With PBEsol on r²SCAN+rVV10 geometries, we obtain for a substrate-free HfO2 film with a thickness of 8 cation layers, cut parallel to the (011) plane of the polar Pca21 crystal (polar direction c, 37 Å² surface cell with 1 F⁻ attached to the positive face and 1 O exchanged for F on the negative face) (remark: not checked against measurements; the bare film is only metastable) a reaction energy ΔEr of the bare film with HF, releasing H2O, per pair of charges placed on the faces (negative if exothermic) of -3.706 eV.
Calculations on a c-ZrO2 (100) slab in vacuum (Fm-3m, 6 cation layers) (H2O coverage of 1 per 26 Å² on each side) with r²SCAN+rVV10 (remark: this method missed its lab check; the film left that phase as it relaxed, and what it became depends on the search; the bare film was held to its symmetry) yield an integral adsorption energy per H2O, starting from the uncovered film (negative for exothermic uptake) of -4.016 eV.